DFT results

Compound; System; Method; Remark; Lattice thermal conductivity κL at 300 K for a boundary mean free path of 20 nm [W/m-K]; Lattice thermal conductivity κL at 300 K for a boundary mean free path of 100 nm [W/m-K]; Lattice thermal conductivity κL at 300 K for a boundary mean free path of 1000 nm [W/m-K]
3C-carborundum; Cu_C, 1E20 defects/cm3 of charge +3, Cu shifted off its lattice site (interstitial-like, adjacent vacancy), phonon scattering by carriers not included; HSE06 (partly with r²SCAN force constants) + T-matrix and Boltzmann transport; "the same calculation in r2SCAN missed its lab check on dopants that give free carriers; the defect's scattering is probably a little low; may not be converged in the phonon mesh; from a small supercell, whose images affect the defect strongly"; 27.3; 52.2; 77.4